Simulation summary

Compound	Case	Theory	Remark	Result
(111) face of bare rhodium	ordered monolayer of the phosphonic acid C6H7O3P (R-PO(OH)2 → RPO3* + H2, R = phenyl), 3.22 molecules per nm², 1 per cell	optB88-vdW on rev-vdW-DF2 geometries	not checked against measurements	reaction energy per molecule (from the uncoated surface and the gas, negative if favourable) -1.33 eV
bare Ir(111)	ordered monolayer of the thiol C6H5F9S (R-SH → RS* + ½ H2, R = 1H,1H,2H,2H-perfluorohexyl), 2.62 molecules per nm², 1 per cell	optB88-vdW on rev-vdW-DF2 geometries	not checked against measurements; a thicker slab probably binds a little more strongly	reaction energy per molecule (from the uncoated surface and the gas, negative if favourable) -2.39 eV
(111) face of bare aluminum	ordered monolayer of the sulfonic acid C10H5F17O3S (R-SO3H → RSO3* + ½ H2, R = 1H,1H,2H,2H-perfluorodecyl), 2.9 molecules per nm², 1 per cell	BEEF-vdW on rev-vdW-DF2 geometries	not checked against measurements; a thicker slab binds a little more weakly	reaction energy per molecule (from the uncoated surface and the gas, negative if favourable) -2.68 eV
(0001) face of bare rhenium	ordered monolayer of the amine C12H27N (R-NH2 → RNH2*, R = dodecyl), 5.08 molecules per nm², 1 per cell	rev-vdW-DF2	not checked against measurements	reaction energy per molecule (from the uncoated surface and the gas, negative if favourable) -1.81 eV; reaction energy per area (from the uncoated surface and the gas, negative if favourable) -9.2 eV/nm²; work function of the uncoated surface 5.29 eV
clean RuO2(110) surface	ordered monolayer of the phosphonic acid C18H39O3P (R-PO(OH)2 → RPO3H* + H*, R = octadecyl, H* on a surface anion), 3.4 molecules per nm², 2 per cell	optB88-vdW on rev-vdW-DF2 geometries	not checked against measurements; r2SCAN+rVV10's magnetism here may be an artefact; a proton has passed between the heads, so the equation gives their average form; without spin, though the layer may be magnetic	reaction energy per molecule (from the uncoated surface and the gas, negative if favourable) -5.19 eV
(111) face of bare gold	ordered monolayer of the alkyne C14H26 (R-C≡CH → RCC* + ½ H2, R = dodecyl), 4.58 molecules per nm², 1 per cell	r2SCAN+rVV10 on rev-vdW-DF2 geometries	not checked against measurements; without the herringbone reconstruction	reaction energy per molecule (from the uncoated surface and the gas, negative if favourable) -0.83 eV; work function of the uncoated surface 5.25 eV
clean NiAl(110) surface	ordered monolayer of the sulfonic acid C12H26O3S (R-SO3H → RSO3* + ½ H2, R = dodecyl), 4.33 molecules per nm², 1 per cell	optB88-vdW on rev-vdW-DF2 geometries	not checked against measurements	reaction energy per molecule (from the uncoated surface and the gas, negative if favourable) -3.35 eV
clean β-Ga2O3(010) slab	ordered monolayer of the thiol C10H5F17S (R-SH → RS* + H*, R = 1H,1H,2H,2H-perfluorodecyl, H* on a surface anion), 2.91 molecules per nm², 2 per cell	rev-vdW-DF2	not checked against measurements; the uncoated surface has a lower, rebuilt form	reaction energy per molecule (from the uncoated surface and the gas, negative if favourable) -2.98 eV; reaction energy per area (from the uncoated surface and the gas, negative if favourable) -8.7 eV/nm²
clean AlN(10-10) surface	ordered monolayer of the carboxylic acid C12H25NO2 (R-COOH → RCOO* + H*, R = 11-aminoundecyl, H* on a surface anion), 2.59 molecules per nm², 2 per cell	BEEF-vdW on rev-vdW-DF2 geometries	not checked against measurements	reaction energy per molecule (from the uncoated surface and the gas, negative if favourable) -5.09 eV
(111) face of bare silver	ordered monolayer of the carboxylic acid C8H8O2 (R-COOH → RCOO* + ½ H2, R = benzyl), 3.97 molecules per nm², 2 per cell	BEEF-vdW on rev-vdW-DF2 geometries	not checked against measurements	reaction energy per molecule (from the uncoated surface and the gas, negative if favourable) -0.24 eV; work function of the uncoated surface 4.64 eV
(111) face of bare palladium	ordered monolayer of the amine C8H19N (R-NH2 → RNH2*, R = octyl), 5.09 molecules per nm², 1 per cell	optB88-vdW on rev-vdW-DF2 geometries	not checked against measurements; r2SCAN+rVV10's magnetism here may be an artefact	reaction energy per molecule (from the uncoated surface and the gas, negative if favourable) -1.66 eV
bare Cu(111)	ordered monolayer of the carboxylic acid C8H8O2 (R-COOH → RCOO* + ½ H2, R = benzyl), 5.21 molecules per nm², 2 per cell	rev-vdW-DF2	not checked against measurements	reaction energy per molecule (from the uncoated surface and the gas, negative if favourable) -0.66 eV; reaction energy per area (from the uncoated surface and the gas, negative if favourable) -3.4 eV/nm²; work function of the uncoated surface 5.08 eV